DFT results

| compound | system | theory | remark | result |
|---|---|---|---|---|
| SiCl2I(ads) → SiClI(ads) + Cl(ads) on tetragonal MoSi2(110) (Mo/Si termination) | - | r²SCAN+rVV10//rev-vdW-DF2 | the same calculation in rev-vdW-DF2 missed its lab check | transition-state energy relative to the adsorbed reactant 0.12 eV |
| the reaction AlH2(Me-amd)* → AlH(Me-amd)* + H* on Ir(111) | Me-amd: N,N'-dimethylacetamidinate | r²SCAN+rVV10//rev-vdW-DF2 | the same calculation in rev-vdW-DF2 missed its lab check; a bond is so stretched that an adsorbate may be little more than its pieces | transition-state energy relative to the adsorbed reactant 0.13 eV |
| CHNH2(a) → CHNH(a) + H(a) on the W(110) facet | - | optB88-vdW//rev-vdW-DF2 | the same calculation in rev-vdW-DF2 missed its lab check | transition-state energy relative to the adsorbed reactant 0.77 eV |
| the reaction CHNH2* → CNH2* + H* on Si-terminated CoSi2(111) | - | RPBE//rev-vdW-DF2 | - | transition-state energy relative to the adsorbed reactant 0.84 eV |
| dissociation of adsorbed P2 into 2 P adatoms on the Si-terminated NbSi2(10-12) surface | - | r²SCAN+rVV10//rev-vdW-DF2 | the same calculation in rev-vdW-DF2 missed its lab check; the surface itself rearranges | transition-state energy relative to the adsorbed reactant 0.87 eV |
| reaction Zn(C2H5)(acac)* → Zn(acac)* + C2H5* on Mo(110) | acac: acetylacetonate | rev-vdW-DF2 | this method missed its lab check; a reactant or product has no intact minimum | transition-state energy relative to the adsorbed reactant 0.40 eV; E_TS relative to the gas-phase reactant -3.12 eV |
| bond-breaking step that turns adsorbed Al(CH3)2ClF into adsorbed Al(CH3)2F plus chlorine adatom on Al/Ir-terminated IrAl(110) | - | optB88-vdW//rev-vdW-DF2 | the same calculation in rev-vdW-DF2 missed its lab check; only an estimate, as no saddle converged | transition-state energy relative to the adsorbed reactant 0.54 eV |
| CH3CH2CH2CH2(a) → CH3CH2CH2CH(a) + H(a) on the Rh(211) facet | - | rev-vdW-DF2 | this method missed its lab check | transition-state energy relative to the adsorbed reactant 0.32 eV |
| CH3C(CH3)C(CH3)CH3(a) → CH3C(CH2)C(CH3)CH3(a) + H(a) on the Ru(10-15) facet | - | r²SCAN+rVV10//rev-vdW-DF2 | the same calculation in rev-vdW-DF2 missed its lab check | transition-state energy relative to the adsorbed reactant 0.21 eV; E_TS relative to the gas-phase reactant -2.10 eV |
| dissociation of adsorbed WOF2 into WF2* and O* on Si-terminated t-WSi2(112) (tetragonal) | - | r²SCAN+rVV10//rev-vdW-DF2 | the same calculation in rev-vdW-DF2 missed its lab check | transition-state energy relative to the adsorbed reactant 1.05 eV; E_TS relative to the gas-phase reactant -2.83 eV |
| bond-breaking step that turns adsorbed CH3CCCCH3 into adsorbed CH3CCCCH2 plus hydrogen adatom on Al/Rh-terminated RhAl(110) | - | RPBE//rev-vdW-DF2 | - | transition-state energy relative to the adsorbed reactant 0.90 eV |
| N–O bond breaking in NO* to yield N* and O* on Si-terminated PtSi(011) (crystal axes b < a < c) | - | r²SCAN+rVV10//rev-vdW-DF2 | the same calculation in rev-vdW-DF2 missed its lab check | transition-state energy relative to the adsorbed reactant 0.50 eV |